## TiC [Fm-3m], dissolved Ge, rich limits set by the pure elements or spontaneous vacancies, ignoring other compounds
PBEsol on r²SCAN geometries results
remark: the same calculation in r2SCAN missed its lab check
Ti-rich equilibrium activation enthalpy of diffusion via V_C, with its most stable site as the zero of energy: 2.49 eV
equilibrium activation energy for diffusion by the C vacancy mechanism, relative to its most stable site (C-rich limit): 3.16 eV

## WC [P-6m2], Pt dissolved, rich limits set by the pure elements or spontaneous vacancies, ignoring other compounds
RPBE on r²SCAN geometries results
remark: the same calculation in r2SCAN missed its lab check; this route is in doubt
W-rich equilibrium activation enthalpy of diffusion via V_C, with its most stable site as the zero of energy: 9.02 eV
equilibrium activation energy for diffusion by the C vacancy mechanism, relative to its most stable site (C-rich limit): 10.24 eV